r2SCAN+rVV10 gives H-covered buckled-dimer Si₀.₅Ge₀.₅(100)-p(2×2) (9.8 H per nm², starting from the bare surface) (A = 1.23 nm² per surface cell) (remark: a rebuilt layer, which a real surface needn't reach; one random arrangement of the alloy; this method missed its lab check on level shifts) a vacuum level shift relative to the unmodified surface, referenced to the electrostatic potential deep in the slab of -0.31 eV.
G0W0@ωB97X-D3(BJ)//ωB97X-D3(BJ) predicts that gaseous CHF=CF (name: 1,2-difluorovinyl radical) (remark: not checked against measurements) has a BE of occupied level 13 (levels counted from the highest, degeneracies grouped) of 25.9 eV, a BE of occupied level 14 (levels counted from the highest, degeneracies grouped) of 38.5 eV and a BE of occupied level 15 (levels counted from the highest, degeneracies grouped) of 39.7 eV.
TASK on r2SCAN geometries predicts that AlSb (F-43m) at a substitutional Mg doping level of 5.4×10²⁰ cm⁻³ (Al-site dopant fraction x = 3.12%) (ordered doping with neutral centers, lattice parameters constrained to undoped r2SCAN+rVV10 values, excluding spin-orbit coupling) (remark: not checked against measurements) has a doped-to-undoped band velocity ratio at the Fermi surface, corrected for supercell band folding of 0.96, an unfolded spectral weight at the Fermi wave vector k_F of 91 %, a site-projected band weight on Mg (Fermi surface) of 0.5 % and a pre-doping band weight on the replaced atom at E_F of 0.4 %.
r2SCAN+rVV10 gives a surface Zn atom (bonded to 3 O, and to Cl of the adsorbate; 1.3 Å below the adsorbate-free surface's top heavy atom) beside the adsorbed product of the step O-SnCl3* + H2O → O-SnCl2(OH)* + HCl (earlier: SnCl4 binds at O-H and loses Cl as HCl) on hydroxylated wurtzite ZnO(0001) (5.6 bridging OH/nm²) (adsorbed at an areal density of 0.92/nm²) (remark: the slab has an unscreened polarization field; the product may have lower forms) a shortest Zn–O bond of 1.95 Å, a longest Zn–O bond length of 1.97 Å and a Zn–Cl(ads) bond length of 2.29 Å.
r2SCAN+rVV10 gives polar orthorhombic (Pca21) HfO2 with Al on 12.5% of the cation sites and Mo on 6.25% of the cation sites (stress-free, one quasi-random Hf26Al4Mo2O64 cell, single domain, axis 1 the long one and 3 along the polarization as counted from fluorite) a clamped-ion e33 of 0.49 C m⁻², an e33, ionic part of -2.42 C m⁻² and a clamped-ion elastic constant C33 of 464 GPa.
ωB97X-D3(BJ) gives gaseous Pt(NH2)3F3 (remark: spin-contaminated) a permanent dipole moment of 3.74 D.
r2SCAN molecular dynamics gives one impact of a neutral 50 eV Ar atom on Mo(110) surface with θ_O = 0.5 ML in threefold hollow sites and (2×1) order (incident along the surface normal, impact point 0.1 Å from the centre of the widest gap among the topmost atoms, path 1.57 Å from Mo at 0.1 Å below the top and 1.60 Å from Mo at 0.1 Å below the top, substrate at 0 K, depths relative to the highest host atom, positive downward) (remark: one trajectory, not a mean) a nearest-neighbor distance of the projectile at t = 132 fs of 3.70 Å.
ωB97X-D3(BJ) gives the protolytic elimination of H₂ from AlH(CH₃)₂ + PH₃ to form Al(CH₃)₂(PH₂) in the gas phase a distance between the Al and H atoms of the reacting bond in the first reactant of 1.59 Å, a MBO(Al–H) for the reacting bond in the first reactant of 0.94, a first reactant's Hirshfeld charge on aluminum of 0.55 e, a R_H–P (reacting bond in reactant 2) of 1.42 Å and a Mayer bond order of the reacting H-P bond in the second reactant of 0.98.
r2SCAN+rVV10 on rescaled r2SCAN geometries predicts that diffusion of interstitial H in Ta (space group P4₂/mnm) (remark: the same calculation in r2SCAN missed its lab check on activation energies) has a migration energy for three-dimensional diffusion excluding zero-point energy of 0.53 eV and a 3D diffusion barrier with r2SCAN zero-point correction of 0.53 eV.
rev-vdW-DF2//r2SCAN+rVV10 predicts that the reaction O-H* + Zr(NMe2)4 → O-Zr(NMe2)3* + HNMe2 (first ligand exchange) on amorphous HfO₂ with 6.7 OH/nm² (lateral cell area of 1.19 nm²) (remark: r2SCAN+rVV10 missed its lab check on barriers; no saddle was found; one patch of a glass that a learned potential made; the barrier from the intact adsorbed state is unknown) has a ΔE‡_overall, largest rise from any state to a subsequent one, desorption step included of 0.72 eV.
LAK on r2SCAN geometries gives an O atom (bonded to 2 In and 2 Zn; 3.39 Å from the defect) at an O vacancy holding two H (charge 0; as two H on metals; the missing O was bonded to 2 In, 1 Ga and 1 Zn; nearest metals Zn at 2.1 Å, Ga at 2.1 Å, In at 2.2 Å, In at 2.3 Å and In at 3.4 Å) in amorphous In-Ga-Zn oxide (In:Ga:Zn = 5:1:3) (remark: such values missed their lab check; a learned potential made the glass) a ¹⁷O NMR quadrupolar coupling parameter C_Q of -1.95 MHz.
CCSD(T)//ωB97X-D3(BJ) predicts that the gas-phase dissociation GeMe3(SMe) → GeMe2(SMe) + CH3 (remark: not checked against measurements) has a bond strength (BDE, 0 K) of 3.37 eV.
PBEsol ΔSCF on r2SCAN+rVV10 geometries gives a Cl atom (bonded to Si of the surface) of reacted HCl (split into Cl (on Si) and H (on Si)) on bare 2×2 adatom–rest-atom reconstructed (111) face of Si (adsorbed at an areal density of 0.65/nm²) (remark: not checked against measurements; the real surface's full reconstruction is left out; other products may be lower) a chemical shift ΔE_b of the chlorine 2p3/2 binding energy relative to chlorine bonded to hydrogen in HCl vapour of -3.64 eV.
LAK on r2SCAN geometries predicts that an O atom (bonded to 2 In and 1 Ga; 3.90 Å from the defect) at an O vacancy (charge +2; the missing O was bonded to 1 In and 2 Ga; nearest metals Ga at 2.1 Å, In at 2.3 Å, Ga at 2.4 Å, Ga at 3.0 Å and In at 3.5 Å) in amorphous In-Ga-O with In:Ga = 1:1 (remark: such values missed their lab check; a learned potential made the glass) has a ¹⁷O NMR quadrupolar coupling parameter C_Q of 4.65 MHz.
r2SCAN+rVV10 gives the ligand transfer O* + Htfac → O-H* + tfac* (tfac = trifluoroacetylacetonate), which hands tfac to a top Sn atom (originally bonded to 5 O) on SnO₂ (rutile, P4₂/mnm, clean (110) surface) (A = 1.29 nm² per surface cell) (remark: sensitive to the slab's thickness) a zero-point correction to the adsorption energy before reaction of 0.01 eV and a ZPE correction to the reaction energy (separated reactants → product) of 0.00 eV.
r2SCAN meta-GGA gives Pd migration by the vacancy mechanism in Ti2N (space group P42/mnm) (on Ti's site, paired with a vacancy of Ti, rich limits set by the pure elements or spontaneous vacancies, ignoring other compounds) (remark: this method missed its lab check; diffusion in real samples may be far faster) an activation energy of diffusion with equilibrium vacancies, Ti-rich of 5.62 eV and an activation energy of diffusion with equilibrium vacancies, N-rich of 3.41 eV.
r2SCAN on r2SCAN+rVV10 geometries predicts that an I atom (bonded to 3 Cu of the surface; one of 3 alike) of reacted GaI3 (split into GaI (on Cu) and 2 × I (on Cu)) on adsorbate-free Cu(111) (adsorbed at an areal density of 1.14/nm²) (remark: other products may be lower) has a ground-state Bader charge of I of -0.32 e, an atoms-in-molecules (AIM) charge on I with the core vacancy present and its charge counted of 0.05 e, a number of electrons gained by the adsorbate on core-hole formation from Bader analysis, which overestimates the charge transfer of 0.73 and a max–min spread in initial-state I 3d5/2 chemical shifts among like atoms of 0.21 eV.
LAK on r2SCAN geometries predicts that an O atom (neighbours Ga at 1.84 Å (which has 4 O), Ga at 1.89 Å (4 O), Ga at 1.94 Å (4 O); 2.73 Å from the defect) at an O vacancy (charge +1; the missing O was bonded to 2 Ga and 1 Zn; nearest metals Ga at 1.7 Å, Zn at 1.7 Å, Ga at 2.9 Å, Ga at 3.1 Å and Ga at 3.3 Å) in amorphous In-Ga-Zn oxide (In:Ga:Zn = 1:4:1) (remark: a learned potential made the glass; this form is never the stable one in HSE06) has a local s spin magnetization inside the PAW sphere of 0.007 electrons and a p-orbital spin population in the atom's PAW sphere of 0.043 electrons.
r2SCAN+rVV10 with PBEsol's Born charges and ε∞ predicts that rock-salt CaO with 1 Mg for Ca in 16 formula units (stress-free, space group Im-3m, pseudocubic axes a ≤ b ≤ c, single domain at 0 K and fixed strain) (remark: not checked against measurements) has a c-axis relative permittivity between −1 and +1 MV/cm of 15.9, an electric-field-induced polarisation in the c direction at 1 MV/cm of 1.32 μC cm⁻² and a c-axis energy storage density (ESD) at 1 MV/cm of 0.66 J/cm³.
r2SCAN meta-GGA gives the N₂ interstitial in amorphous Ga-Zn oxide with a cation ratio of Ga:Zn = 1:2 (charge 0, as an N2 molecule, with N bonded to Zn at 2.42 Å, and N bonded to no metal) (remark: a learned potential made the glass) a d(N–N) of 1.097 Å, a highest harmonic wavenumber of the defect with the host atoms frozen of 2357 cm⁻¹ and an average Bader charge of those N atoms of -0.04 e.
rev-vdW-DF2//r2SCAN+rVV10 predicts that the reaction I(g) → I(surface) on I adsorbed on clean W(110), coverage 3.5 nm⁻² (A = 0.85 nm² per surface cell) (remark: r2SCAN+rVV10 missed its lab check) has an average reaction energy from zero to this coverage of -3.60 eV.
binary-encounter-Bethe (BEB) theory on G0W0 levels//ωB97X-D3(BJ) gives gaseous Si(SiCl3)Cl (name: chloro(trichlorosilyl)silicon) (remark: not checked against measurements) a total electron-impact ionization cross section at 70 eV of 19.9 Å², a total electron-impact ionization cross section at 100 eV of 18.8 Å², a total electron-impact ionization cross section at 200 eV of 14.2 Å², a total electron-impact ionization cross section at 500 eV of 7.97 Å² and a total electron-impact ionization cross section at 1000 eV of 4.74 Å².
ωB97M-V/SMD//B3LYP-D4 gives the oxidation of the Si–H bond in the silicon cluster model Si(SiH₃)₃–H by aqueous H₂O₂ (explicit solvation by 2 extra waters, 1 molar etchant, oxidation in more than one elementary step) (remark: this method missed its lab check) an effective activation Gibbs energy at 25 °C (maximum rise above the lowest preceding minimum, reactants included) of 142.2 kJ/mol, a log₁₀(k_TST/s⁻¹) per bond (25 °C, [etchant] = 1 M) of -12.1 and a log_10 of the second-order transition-state theory rate constant per bond in M⁻¹ s⁻¹ (25 °C, dilute limit) of -12.1.
r2SCAN meta-GGA predicts that Ag at the coincidence boundary between Ru (0001) and WC-prototype TaN (0001) terminated by Ta (solute on an Ru site, 3.3 Å from the interface, 1.01 nm²/solute, 16:13 matched surface cells, rotated 13.9°, TaN strained by 2.2%/2.2%) (remark: not checked against measurements; an idealized interface, with no sites tried inside the TaN) has a segregation energy ΔE_seg from a bulk Ru substitutional site (negative if bound) of -0.23 eV.
r2SCAN+rVV10 gives polar orthorhombic (Pca21) Hf0.5Zr0.5O2 with Ho on 18.8% of the cation sites and compensating vacancies on 4.69% of the O sites (stress-free, one quasi-random Hf13Zr13Ho6O61 cell) (remark: not checked against measurements; the polar phase is strongly distorted; a more distorted form of the stress-free polar phase is lower) an ε_∞ (mean) of 4.69.
rev-vdW-DF2 gives Ru(CH₃C(CH₂)CH₃)Cl(CO)₃* → RuCl(CO)₃* + CH₃C(CH₂)CH₃* on the Al/Ru-terminated RuAl(110) surface (remark: this method missed its lab check; a ligand is bound by another atom than usual; the barrier may be far too high, as the path may not begin at the reactant's lowest pose) a reaction barrier measured from the adsorbed reactant of 1.34 eV.
r2SCAN+rVV10 predicts that the reaction Zr(CH3CN)2* + 4 F* → ZrF4(CH3CN)2(g) at the added Zr atom (originally bonded to 6 F) on β-ZrF₄(100) with one ZrF₄ adunit (A = 1.54 nm² per surface cell) (remark: not checked against measurements) has an energy to desorb the etch product of 3.48 eV.
r2SCAN+rVV10 gives the etch step *RuF4 + *F → RuF5(g) (the Ru is an adatom, and takes F from the terrace) on F-covered Ru(101̄0) (4.4 F atoms per nm² on the terrace) (A = 0.92 nm² per surface cell) (remark: not checked against measurements; a structure isn't fully relaxed; its electronic state is in doubt; other bonds change too; r2SCAN+rVV10's magnetism here may be an artefact; the open-shell product is less sure) a max_(i<j) (E_j − E_i) along the reaction path, including desorption of 6.01 eV.
r2SCAN ΔSCF on r2SCAN+rVV10 geometries predicts that a Cl atom (in AlCl2; bonded to Al, and to Ti of the surface; one of 2 alike) of the adsorbed product of the step AlCl3 → AlCl2* + Cl* on bare TiN (100) substrate (adsorbed at an areal density of 0.86/nm²) (remark: its lab check passed, but had no case like this; the product may have lower forms) has a BE(Cl 2p3/2) relative to the Fermi edge with single-line experimental calibration of 199.53 eV.
r2SCAN meta-GGA gives a Zn atom (bonded to 4 O; to 5 O without the defect; 2.61 Å from the defect) at an O vacancy (charge 0; the missing O was bonded to 1 Ga and 3 Zn; nearest metals Zn at 1.5 Å, Ga at 2.2 Å, Zn at 2.4 Å, Zn at 2.6 Å and Ga at 3.1 Å) in a-In–Ga–Zn–O with cation ratio In:Ga:Zn = 1:3:6 (remark: not checked against measurements; a learned potential made the glass; it may ionize in a larger cell; with the core hole its sign may differ) an initial-state Zn 1s core-level shift (CLS) from the mean Zn binding energy in the defect-free film of 0.42 eV and an initial-state ΔBE(Zn 1s) vs. the same atom without the defect of 0.31 eV.
optB86b-vdW on r2SCAN geometries predicts that Ir diffusion by exchange with a vacancy in OsAl (space group Pm3̄m) (Al-site species + V_Al pair, chemical-potential range cut off by elemental precipitation or spontaneous vacancies, stability against other compounds not imposed) (remark: the same calculation in r2SCAN missed its lab check; an upper bound; diffusion in real samples may be far faster) has an activation energy of diffusion with equilibrium vacancies, Os-rich of 5.47 eV and an activation energy of diffusion with equilibrium vacancies, Al-rich of 6.21 eV.
BEEF-vdW on rescaled rev-vdW-DF2 geometries gives In substituting for one Si atom in the top layer of Si/Ti-terminated Ti₅Si₃(0001) (indium relaxes away from the ideal site) (remark: the same calculation in rev-vdW-DF2 missed its lab check on pure metals) a formation energy of substitutional In at the Si site relative to InH₃(g) − 3/2 H₂(g) and Si(s) of -0.91 eV.